When SrLaAgSe3 (Cmcm) is calculated with PBEsol, the theoretical smallest direct gap is 1.754 eV.

When In2AlN3 (P3m1) (-2% biaxial strain in the (0001) plane) is calculated with HSE06, the theoretical smallest direct gap is 1.329 eV.

We ran r2SCAN0 on Ba3Sc4O9 (R3) (constrained to the Ba3Lu4O9 lattice) and found that its theoretical smallest direct gap is 5.945 eV.

We ran GW (G₀W₀@r2SCAN) on Pb2CdO2I2 (C2/m) and found that its theoretical smallest direct gap is 3.238 eV.